| crystal | space group | system | theory | formation energy [eV] |
|---|---|---|---|---|
| Cs$_{2}$HgClBr$_{3}$ | #71 | neutral cesium vacancy, supercell size: 35 atoms, reference: pure elements | DFT (LDA) | 4.71 |